At the DFT-r2SCAN level, Cu2Ga3Sn in Cmmm (remark: doubtful) shows a density of 7.553 g/cm³.

At the DFT-PBEsol level, hexagonal ErAgIn in P-62m, no. 189 shows a density of 9.345 g/cm³ and a mean distance to the nearest neighbour of 2.937 Å.

According to DFT-r2SCAN, trigonal VWZn in P3m1, no. 156 has a density of 11.55 g/cm³, a mean distance to the nearest neighbour of 2.568 Å, a lattice constant a of 4.404 Å, a lattice constant c of 2.568 Å and a mean distance from the Zn site to its 14 nearest neighbours of 2.829 Å.

According to r2SCAN+rVV10, monoclinic WTa3S7Te in Pm, no. 6 has a density of 7.333 g/cm³, a mean distance to the nearest neighbour of 2.470 Å, a lattice constant a of 5.777 Å, a lattice constant b of 3.336 Å, a lattice constant c of 12.67 Å and a β of the conventional cell of 90.30 °.

At the DFT-r2SCAN level, monoclinic Cu2HgSiSe2Te2 in C2, no. 5 shows a density of 6.280 g/cm³ and a mean distance to the nearest neighbour of 2.468 Å.

At the DFT-r2SCAN level, Ge2Si11C in Imm2 shows a density of 2.937 g/cm³, a mean distance to the nearest neighbour of 2.287 Å, a lattice constant a of 3.755 Å, a lattice constant b of 3.759 Å, a lattice constant c of 37.34 Å and a mean distance from the Ge site to its 4 nearest neighbours of 2.358 Å.

According to DFT-r2SCAN, orthorhombic Hf2MnNi2 in Immm, no. 71 has a density of 11.22 g/cm³, a mean distance to the nearest neighbour of 2.490 Å, a lattice constant a of 4.032 Å, a lattice constant b of 5.131 Å, a lattice constant c of 7.574 Å and a mean distance from the Hf site to its 15 nearest neighbours of 2.995 Å.

According to DFT-PBEsol, tetragonal neptunium diantimonide (NpSb2) in P4/nmm, no. 129 (remark: not the ground state) has a density of 10.36 g/cm³, a mean distance to the nearest neighbour of 3.051 Å, a lattice constant a of 4.265 Å, a lattice constant c of 8.467 Å and a mean distance from the Sb site to its first shell of neighbours of 3.099 Å.

At the DFT-PBEsol level, cubic DyPtPb in F-43m, no. 216 (remark: not the ground state) shows a density of 12.68 g/cm³, a mean distance to the nearest neighbour of 2.886 Å, a lattice constant a of 6.664 Å and a mean distance from the Pt site to its 8 nearest neighbours of 2.886 Å.

According to DFT-PBEsol, AlMn in P4/mmm (remark: not the ground state) has a density of 5.474 g/cm³, a mean distance to the nearest neighbour of 2.538 Å, a lattice constant a of 2.788 Å, a lattice constant c of 3.196 Å and a mean distance from the Al site to its 12 nearest neighbours of 2.621 Å. When it is measured, a = 2.77, c = 3.54 Å (τ, tetragonally distorted CsCl type). When AlMn (τ (L1_0), P4/mmm) is measured, the density is 5.2 g/cm³.

At the DFT-PBEsol level, triclinic CuClI in P1, no. 1 (ordering with P1 symmetry, 50% of pairs unlike) shows a density of 4.765 g/cm³, a mean distance to the nearest neighbour of 2.377 Å, a lattice constant a of 6.432 Å, a lattice constant b of 7.040 Å and a lattice constant c of 8.042 Å.

At the DFT-r2SCAN level, triclinic Y3LuS4Te2 in P-1, no. 2 (ordering with P-1 symmetry, 36% of pairs unlike) shows a density of 4.603 g/cm³, a mean distance to the nearest neighbour of 2.766 Å, a lattice constant a of 7.502 Å, a lattice constant b of 8.338 Å and a lattice constant c of 10.64 Å.

At the DFT-PBEsol level, Fe2Co3MnNi2 in Cmmm (remark: not the ground state) shows a density of 9.133 g/cm³, a mean distance to the nearest neighbour of 2.447 Å, a lattice constant a of 6.969 Å, a lattice constant b of 6.981 Å, a lattice constant c of 3.444 Å and a mean distance from the Mn site to its 12 nearest neighbours of 2.459 Å.

At the DFT-r2SCAN level, ScCdGa in P-6m2 shows a density of 6.409 g/cm³, a mean distance to the nearest neighbour of 2.791 Å, a lattice constant a of 4.568 Å, a lattice constant c of 3.256 Å and a mean distance from the Cd site to its 3 nearest neighbours of 2.637 Å.

At the DFT-PBEsol level, ScGaGe in Cmcm shows a density of 5.867 g/cm³, a mean distance to the nearest neighbour of 2.730 Å, a lattice constant a of 3.933 Å, a lattice constant b of 9.838 Å, a lattice constant c of 5.480 Å and a mean distance from the Ga site to its 10 nearest neighbours of 2.804 Å.

According to DFT-HSE06, orthorhombic CsLaCdSe3 in Cmcm, no. 63 has a density of 4.920 g/cm³, a mean distance to the nearest neighbour of 2.885 Å, a lattice constant a of 4.457 Å, a lattice constant b of 16.20 Å and a lattice constant c of 11.62 Å.

According to DFT-r2SCAN, tetragonal KZn4Bi3 in P4/mmm, no. 123 has a density of 6.849 g/cm³, a mean distance to the nearest neighbour of 2.915 Å, a lattice constant a of 4.501 Å, a lattice constant c of 11.10 Å and a mean distance from the Zn site to its 9 nearest neighbours of 3.072 Å.

At the r2SCAN+rVV10 level, rhombohedral Ge3H12AlN in R3m, no. 160 shows a density of 2.196 g/cm³, a mean distance to the nearest neighbour of 1.566 Å, a lattice constant a of 10.22 Å, a lattice constant c of 6.798 Å and a mean distance from the Ge site to its 3 nearest neighbours of 1.519 Å.

At the HSE06+D3 level, orthorhombic bismuth trifluoride (BiF3) in Cmcm, no. 63 shows a density of 8.064 g/cm³, a mean distance to the nearest neighbour of 2.291 Å, a lattice constant a of 3.805 Å, a lattice constant b of 7.935 Å, a lattice constant c of 7.256 Å and a mean distance from the Bi site to its 3 nearest neighbours of 2.321 Å. In experiments on BiF3 (phase not stated), the density is 7.9 g/cm³.

At the DFT-PBEsol level, Co5Ni7 in C2/m shows a density of 9.394 g/cm³, a mean distance to the nearest neighbour of 2.436 Å, a lattice constant a of 10.41 Å, a lattice constant b of 3.469 Å, a lattice constant c of 6.907 Å and a β of the conventional cell of 90.14 °.

According to r2SCAN+D3(BJ), monoclinic ZrSnSe4 in P2/m, no. 10 has a density of 5.582 g/cm³, a mean distance to the nearest neighbour of 2.688 Å, a lattice constant a of 6.161 Å, a lattice constant b of 3.796 Å, a lattice constant c of 6.692 Å and a β of the conventional cell of 91.85 °.

According to DFT-r2SCAN, tetragonal bismuth tantalate (BiTaO4) in I4_1/amd, no. 141 has a density of 7.962 g/cm³, a mean distance to the nearest neighbour of 1.940 Å, a lattice constant a of 7.456 Å, a lattice constant c of 6.812 Å and a mean distance from the Ta site to its 4 nearest neighbours of 1.855 Å. In experiments on BiTaO4 (phase not stated), the density is 9.149 g/cm³ (from XRD lattice parameters).

At the DFT-r2SCAN level, tetragonal BaGa2HfO6 in P4/mmm, no. 123 shows a density of 8.120 g/cm³, a mean distance to the nearest neighbour of 2.052 Å, a lattice constant a of 3.826 Å, a lattice constant c of 7.703 Å and a mean distance from the Ga site to its 6 nearest neighbours of 1.933 Å.

According to DFT-r2SCAN, cubic Hf3SbN in Pm-3m, no. 221 has a density of 12.67 g/cm³, a mean distance to the nearest neighbour of 2.408 Å, a lattice constant a of 4.447 Å and a mean distance from the Sb site to its 12 nearest neighbours of 3.145 Å.